DFT results

crystal, case, functional, remark, average interatomic distance in the bonds that stretch [Å]
α-cristobalite SiO2(101) with 4.9 single silanols per nm², "band of the Si-O stretch of OH bonded to Hf and Si (one mode per cell) at the reacting site after the step O-Hf(OMe)3* + H2S → O-Hf(OMe)2(SH)* + MeOH (earlier: Hf(OMe)4 monomer binds at O-H and loses OMe as MeOH), 1.6 nm² cell", rev-vdW-DF2, the product may have lower forms, 1.685